RuF5(ads) → RuF4(ads) + F(ads) on RuAl(110) with mixed Al/Ru termination
functional: harmonic transition-state theory on RPBE//rev-vdW-DF2
remark: it probably has a faster way to split; further bonds break past the saddle
log10 of the forward rate constant in s⁻¹ (200 °C): 13.0
log10 of the forward rate constant in s⁻¹ (300 °C): 13.1
log10 of the forward rate constant in s⁻¹ (400 °C): 13.1
log10 of the backward rate constant in s⁻¹ (300 °C, per site at unit coverages): 5.1
log10 of the reaction probability per collision from the gas (300 °C): 0.0

reaction O<sub>2</sub>* → 2 O* on Rh(111) precovered with 1.9 MeCp per nm², 1.57 nm² of surface per periodic cell
functional: harmonic transition-state theory on RPBE//rev-vdW-DF2
log10 of the forward rate constant in s⁻¹ (200 °C): 12.1
log10 of the forward rate constant in s⁻¹ (300 °C): 12.3
log10 of the forward rate constant in s⁻¹ (400 °C): 12.4
log10 of the backward rate constant in s⁻¹ (300 °C, per site at unit coverages): -9.7